Simulation summary

[HSE] monoclinic ZrO2, complex of a La-on-Zr substitution and an Y-on-Zr substitution, charge -1, spin 1/2, about C1 symmetry, nucleus: Zr with 7 O at 2.05 to 2.25 Å, 3.07 Å from the atom with the most spin (remark: this charge is never the stable one; the isotropic part is numerically unsure by about 3 MHz; the isotropic part lacks core polarization): smallest-magnitude principal value of the ⁹¹Zr hyperfine tensor = 3.75 MHz, ⁹¹Zr principal hyperfine coupling constant of intermediate magnitude = 3.97 MHz, largest-magnitude principal value of the ⁹¹Zr hyperfine tensor = 4.49 MHz